First-principles data

We ran r²SCAN on TiNbSnN in P-6m2 and found that its quadrupole coupling size (Nb) is 12.4 MHz, its highest NQR line (Nb) is 2.07 MHz, its field gradient Vzz (N) is -0.21 ×10²¹ V/m², its field gradient's asymmetry (N) is 0.00, its quadrupole coupling size (N) is 0.103 MHz and its highest NQR line (N) is 0.077 MHz.
We ran r²SCAN on Ti8CrSb2 in Immm and found that its quadrupole coupling size (Sb) is 59.3 MHz and its highest NQR line (Sb) is 16.7 MHz.
We ran r²SCAN on SrNbO3 in Cmcm and found that its quadrupole coupling size (Nb) is 41.2 MHz and its highest NQR line (Nb) is 6.46 MHz.
When TiCoGe in P-62m is calculated with r²SCAN, the quadrupole coupling size (Co) is 9.29 MHz and the highest NQR line (Co) is 1.95 MHz.
We ran r²SCAN on La2Rh4CuP3 in P-4m2 and found that its quadrupole coupling size (Cu) is 3.69 MHz and its highest NQR line (Cu) is 1.84 MHz.
We ran r²SCAN on Bi2Cu2ZrO4S2 in I4/mmm and found that its quadrupole coupling size (S) is 3.19 MHz and its highest NQR line (S) is 1.60 MHz.
When KGdGeS4 in P2_1 is calculated with r2SCAN+rVV10, the quadrupole coupling size (Gd) is 241 MHz, the highest NQR line (Gd) is 129 MHz, the field gradient Vzz (Ge) is -2.90 ×10²¹ V/m², the field gradient's asymmetry (Ge) is 0.71, the quadrupole coupling size (Ge) is 13.7 MHz and the highest NQR line (Ge) is 2.19 MHz.
When SrYbH2Cl2 in P4mm is calculated with r²SCAN, the quadrupole coupling size (H) is 0.0028 MHz and the highest NQR line (H) is 0.0022 MHz.